First-principles data

With ωB97M-V//r2SCAN+rVV10, we obtain for trifluoroacetylacetone (enol) adsorbed on α-quartz SiO2(0001) with 9.7 geminal silanols per nm² (coverage 0.70 per nm², intact) (remark: the same calculation in r2SCAN+rVV10 missed its lab check) an adsorption energy (negative if bound) of -0.63 eV.